DFT results

| Crystal | Space group | Case | Method | avg. 1NN radial relaxation around the defect (+ outward, − inward) [Å] | Largest displacement of a host atom [Å] |
|---|---|---|---|---|---|
| intermetallic ScCoNiGa | F4̄3m | neutral scandium on the gallium site (Sc(Ga)), 32-atom cell | r²SCAN | 0.018 | 0.054 |